Calculations on the cubic RhZnSn (110) surface (F-43m) (d_slab = 10.7 Å) with HSE (remark: doubtful) yield an electronic DOS in a window of about ±0.2 eV centered on the Fermi energy of 0.395 states/eV per atom. Calculations on orthorhombic Ba3CaRu4O12 (Amm2) with r²SCAN (remark: doubtful) yield a net magnetization of 0.4 μB per atom. Calculations on trigonal TiNi2Si6 (P-3m1) with r²SCAN yield an electronic DOS in a window of about ±0.2 eV centered on the Fermi energy of 0.359 states/eV per atom. Calculations on Mo3ZrS6Te2 (Imm2) with r2SCAN+D3(BJ) yield a ΔHf of -1.0 eV atom⁻¹. Calculations on Ca2Rh3NiGa4 (P-4m2) with rev-vdW-DF2 yield an electronic DOS in a window of about ±0.4 eV centered on the Fermi energy of 0.408 states/eV per atom. With TASK, we obtain for a tellurium substitutional on sulfur (Te_S) (3-fold site) in monoclinic LaCuS2 (P21/c) (site fraction 1/16) a computed largest energy gap near the Fermi level of 1.811 eV and a computed HOMO-LUMO energy gap ΔEHL of 1.811 eV. Calculations on In substituting for Si (site 4 of 7) in MoSi7C8 (P3m1) (14.3% In) with r²SCAN yield an electronic DOS in a window of about ±0.4 eV centered on the Fermi energy of 0.161 states/eV per atom. Calculations on orthorhombic Ba3Sr5Mg (Imm2) with r²SCAN yield a mass per unit volume of 3.003 g/cm³, an average nearest-neighbor distance of 4.003 Å, a unit-cell edge length a of 5.058 Å, a lattice parameter b of 13.79 Å, a c-axis lattice parameter of 13.86 Å and a mean bond length at the Ba site for 14-fold coordination of 4.438 Å. With GGA-PBEsol, we obtain for the rhombohedral BaPdAg2In4 (10-10) surface (R-3m) (d_slab = 4.0 Å) an electronic DOS in a window of about ±0.2 eV centered on the Fermi energy of 0.713 states/eV per atom. Calculations on a tungsten substitutional on zirconium (W_Zr) in cubic ZrZn3 (Pm-3m) (site fraction 1/8) with r²SCAN yield an energy of substitution of 1.4 eV. Calculations on the hexagonal ScPt3Al2 (10-10) surface (P63/mmc) (d_slab = 11.1 Å) with r²SCAN yield an average nearest-neighbor distance of 2.548 Å, a distance between the top and bottom atomic planes of the slab of 9.675 Å and a shortest interatomic contact of 2.421 Å. Calculations on cubic ScMn3S4 (Pm-3m) with r²SCAN (remark: not the ground state) yield a ΔHf of -1.3 eV atom⁻¹.